First-principles data

| Compound | Space group | Case | Method | Remark | Ionization energy [eV] |
|---|---|---|---|---|---|
| Mo2S3Se | #26 | 2D sheet, 2-layer | r2SCAN+D3(BJ)-ATM | doubtful | 5.94 |
| Sr3As2(010) surface | #71 | film thickness 8.9 Å | PBEsol | - | 3.10 |
| double perovskite MgLa2RhO6(010) surface | - | film thickness 5.6 Å | HSE06 | doubtful: this k-mesh is coarse for a metal | 6.04 |
| Cs3Ag2Cl3Br2(100) surface | #139 | film thickness 10.2 Å | BEEF-vdW | - | 5.32 |
| YAsSe | Pnma | (010) surface, 3.9 Å film | r2SCAN | - | 5.27 |
| ZrTeHI | - | Se-for-Te substitution (SeTe) in a sheet, 1 out of 9 | HSEsol | doubtful | 4.85 |
| ScSbSe3 | - | 2D sheet | r2SCAN+rVV10 | - | 5.56 |
| YTlGeBr6(11-20) surface | #149 | film thickness 10.8 Å | mBEEF | - | 6.94 |
| Sr2RhCuO6 | - | thin (100)-oriented layer, approximately 10 Å thick, with S on the outermost O sites | HSE06 | doubtful | 6.32 |
| SrSnS2 | P21/m | (100) surface, 4.2 Å film | LDA | - | 4.43 |
| YAgS2(100) surface | #10 | film thickness 19.4 Å | r2SCAN+SOC | - | 5.10 |
| Sn2PtS6 | #148 | 2D sheet, 2-layer | sX-LDA | - | 7.26 |